First-principles data

## adsorbate-free TiN(100) paired with non-crystalline SiO2 bearing 4.1 OH per square nanometre, initial uptake of tricarbonyl(trimethylenemethane)ruthenium after the inhibitor HCOOH (100 Pa; a layer with a one-molecule gap in each cell wherever it stays), under 10 Pa of precursor
transition-state theory on rev-vdW-DF2//r2SCAN+rVV10 (no better than guessing on published processes) results
remark: this method missed its lab check on sticking probabilities; first steps on ideal surfaces, not a film's selectivity; one patch of a glass that a learned potential made; the limits are for a further step that takes 1 s or no time; the reference surface relaxed to a lower form; the slab has a lower form; this approach missed its lab check on selectivity; uptake on SiO2 is rough; uptake on TiN(100) may be too low
lower end of the estimated range of log10 of the TiN(100) versus SiO2 uptake-rate ratio at 150 °C: -4.6
lower end of the estimated range of log10 of the TiN(100) versus SiO2 uptake-rate ratio at 250 °C: -3.9
lower end of the estimated range of log10 of the TiN(100) versus SiO2 uptake-rate ratio at 350 °C: -3.3
upper limit of the base-10 logarithm of the uptake rate on TiN(100) relative to SiO2 at 150 °C: 5.8
upper limit of the base-10 logarithm of the uptake rate on TiN(100) relative to SiO2 at 250 °C: 5.3
upper limit of the base-10 logarithm of the uptake rate on TiN(100) relative to SiO2 at 350 °C: 4.4